First-principles data

Crystal; Space group; System; Functional; Computed smallest direct gap [eV]
Ag6F8Sr; R-3, No. 148; +1.5% uniaxial strain along [1-100]; RS-DDH; 3.464